Simulation summary

We ran ωB97M-V/SMD//B3LYP-D4 on the first intermediate in the aqueous cleavage of the Si-Ge bond of Si(GeH3)(OH)2-GeH3 (a cluster model of SiGe) by HF with acetic acid (3 further explicit waters, etchant at 1 mol/L, its parts already together, associative path; at this point: adduct) and found that its Wiberg bond order (WBO) of the silicon–germanium bond to the leaving group is 0.90, its central Si atomic charge (IAO) is 1.18 e, its q_IAO(leaving Ge) is 0.15 e and its Si-F WBO (newly formed bond) is 0.33.
When the intermediate in the aqueous oxidation of the Si-Ge bond of Si(OH)3-GeH3 (a cluster model of SiGe) by H2O2 (3 further explicit waters, etchant at 1 mol/L, multistep oxidation; at this point: adduct) is calculated with ωB97M-V/SMD//B3LYP-D4, the Wiberg bond order (WBO) of the silicon–germanium bond to the leaving group is 0.81, the central Si atomic charge (IAO) is 1.56 e and the q_IAO(leaving Ge) is 0.10 e.
When the second transition state in the aqueous cleavage of the Si-Ge bond of SiH(GeH3)(OH)-GeH3 (a cluster model of SiGe) by F⁻ (3 further explicit waters, etchant at 1 mol/L, associative path; at this point: Si-Ge breaks) is calculated with ωB97M-V/SMD//B3LYP-D4, the Wiberg bond order (WBO) of the silicon–germanium bond to the leaving group is 0.31, the central Si atomic charge (IAO) is 1.20 e and the q_IAO(leaving Ge) is -0.27 e.
When the second transition state in the aqueous cleavage of the Si-Ge bond of Si(GeH3)2F-GeH3 (a cluster model of SiGe) by F⁻ (3 further explicit waters, etchant at 1 mol/L, associative path; at this point: Si-Ge breaks) is calculated with ωB97M-V/SMD//B3LYP-D4, the Wiberg bond order (WBO) of the silicon–germanium bond to the leaving group is 0.25, the central Si atomic charge (IAO) is 1.13 e and the q_IAO(leaving Ge) is -0.32 e.
When the intermediate in the aqueous oxidation of the Si-Ge bond of Si(OSiH3)2(GeH3)-GeH3 (a cluster model of SiGe under its native oxide) by HO2⁻ (3 further explicit waters, etchant at 1 mol/L, multistep oxidation; at this point: adduct) is calculated with ωB97M-V/SMD//B3LYP-D4, the Wiberg bond order (WBO) of the silicon–germanium bond to the leaving group is 0.87, the central Si atomic charge (IAO) is 1.18 e and the q_IAO(leaving Ge) is 0.13 e.
We ran ωB97M-V/SMD//B3LYP-D4 on the second transition state in the aqueous oxidation of the Si-Ge bond of Si(OSiH3)3-GeH3 (a cluster model of SiGe under its native oxide) by H2O2 (3 further explicit waters, etchant at 1 mol/L, multistep oxidation; at this point: Ge-O forms, Si-Ge breaks, O-O breaks and 2 H transfers) and found that its Wiberg bond order (WBO) of the silicon–germanium bond to the leaving group is 0.74, its central Si atomic charge (IAO) is 1.58 e and its q_IAO(leaving Ge) is 0.09 e.
When transition state 1 in the aqueous-phase Si–Ge scission of the SiGe model cluster Si(OH)3-GeH3 by HF (3 further explicit waters, etchant at 1 mol/L, associative path; at this point: Si-F forms and 2 H transfers) is calculated with ωB97M-V/SMD//B3LYP-D4, the Wiberg bond order (WBO) of the silicon–germanium bond to the leaving group is 0.85, the central Si atomic charge (IAO) is 1.58 e, the q_IAO(leaving Ge) is 0.10 e and the Wiberg bond index (WBI) for the incipient Si–F bond is 0.33.
When the TS2 structure for aqueous-phase Si–Ge scission of SiH2F-GeH3 (a molecular model of SiGe) by the OH⁻ anion (3 further explicit waters, etchant at 1 mol/L, associative path; at this point: Si-Ge breaks) is calculated with ωB97M-V/SMD//B3LYP-D4, the Wiberg bond order (WBO) of the silicon–germanium bond to the leaving group is 0.28, the central Si atomic charge (IAO) is 1.34 e and the q_IAO(leaving Ge) is -0.31 e.
When the first transition state in the aqueous oxidation of the Si-Ge bond of Si(GeH3)F2-GeH3 (a cluster model of SiGe) by H2O2 (3 further explicit waters, etchant at 1 mol/L, multistep oxidation; at this point: Si-O forms and H transfer) is calculated with ωB97M-V/SMD//B3LYP-D4, the Wiberg bond order (WBO) of the silicon–germanium bond to the leaving group is 0.91, the central Si atomic charge (IAO) is 1.22 e, the q_IAO(leaving Ge) is 0.16 e and the Wiberg bond index (WBI) for the incipient Si–O bond is 0.42.
We ran ωB97M-V/SMD//B3LYP-D4 on the first transition state in the aqueous cleavage of the Si-Ge bond of SiH(GeH3)(OH)-GeH3 (a cluster model of SiGe) by F⁻ (3 further explicit waters, etchant at 1 mol/L, associative path; at this point: Si-F forms) and found that its Wiberg bond order (WBO) of the silicon–germanium bond to the leaving group is 0.86, its central Si atomic charge (IAO) is 0.89 e, its q_IAO(leaving Ge) is 0.10 e and its Wiberg bond index (WBI) for the incipient Si–F bond is 0.20.
When the first transition state of Si-Ge bond breaking in the wet etching of SiGe by aqueous HF2⁻ (cluster model Si(SiH3)2(OH)-GeH3) (3 further explicit waters, etchant at 1 mol/L, associative path; at this point: Si-F forms and 2 H transfers) is calculated with ωB97M-V/SMD//B3LYP-D4, the Wiberg bond order (WBO) of the silicon–germanium bond to the leaving group is 0.84, the central Si atomic charge (IAO) is 0.69 e, the q_IAO(leaving Ge) is 0.07 e and the Wiberg bond index (WBI) for the incipient Si–F bond is 0.20.
We ran ωB97M-V/SMD//B3LYP-D4 on the first transition state in the aqueous oxidation of the Si-Ge bond of SiH-Ge at a corner of a ten-atom cage cut from silicon and capped with H, as on a (111) face, with Si elsewhere (a cluster model of SiGe) by HO2⁻ (3 further explicit waters, etchant at 1 mol/L, multistep oxidation; at this point: Si-O forms) and found that its Wiberg bond order (WBO) of the silicon–germanium bond to the leaving group is 0.98, its central Si atomic charge (IAO) is 0.20 e, its q_IAO(leaving Ge) is 0.09 e and its Wiberg bond index (WBI) for the incipient Si–O bond is 0.12.
When the 1st intermediate of aq. Si-Ge cleavage by HF (SiH(GeH3)(SiH3)-GeH3, cluster model for SiGe) (3 further explicit waters, etchant at 1 mol/L, associative path; at this point: adduct) is calculated with ωB97M-V/SMD//B3LYP-D4, the Wiberg bond order (WBO) of the silicon–germanium bond to the leaving group is 0.96, the central Si atomic charge (IAO) is 0.45 e, the q_IAO(leaving Ge) is 0.19 e and the Si-F WBO (newly formed bond) is 0.29.
When the 1st intermediate of aq. Si-Ge cleavage by HF (SiF3-GeH3, cluster model for SiGe) (3 further explicit waters, etchant at 1 mol/L, associative path; at this point: adduct) is calculated with ωB97M-V/SMD//B3LYP-D4, the Wiberg bond order (WBO) of the silicon–germanium bond to the leaving group is 0.89, the central Si atomic charge (IAO) is 1.72 e and the q_IAO(leaving Ge) is 0.12 e.
When the first intermediate in the aqueous cleavage of the Si-Ge bond of SiH2F-GeH3 (a cluster model of SiGe) by water (3 further explicit waters, in pure water, associative path; at this point: adduct) is calculated with ωB97M-V/SMD//B3LYP-D4, the Wiberg bond order (WBO) of the silicon–germanium bond to the leaving group is 0.93, the central Si atomic charge (IAO) is 0.97 e, the q_IAO(leaving Ge) is 0.14 e and the Si-O WBO (newly formed bond) is 0.45.
When the first intermediate in the aqueous cleavage of the Si-Ge bond of SiH2(OH)-Ge(SiH3)3 (a cluster model of SiGe) by HF (3 further explicit waters, etchant at 1 mol/L, associative path; at this point: adduct) is calculated with ωB97M-V/SMD//B3LYP-D4, the Wiberg bond order (WBO) of the silicon–germanium bond to the leaving group is 0.65, the central Si atomic charge (IAO) is 1.16 e, the q_IAO(leaving Ge) is -0.43 e and the Si-F WBO (newly formed bond) is 0.42.
We ran ωB97M-V/SMD//B3LYP-D4 on the first transition state of Si-Ge bond breaking in the wet etching of SiGe by aqueous HF2⁻ (cluster model Si(GeH3)F2-GeH3) (3 further explicit waters, etchant at 1 mol/L, associative path; at this point: Si-F forms) and found that its Wiberg bond order (WBO) of the silicon–germanium bond to the leaving group is 0.93, its central Si atomic charge (IAO) is 1.23 e, its q_IAO(leaving Ge) is 0.18 e and its Wiberg bond index (WBI) for the incipient Si–F bond is 0.20.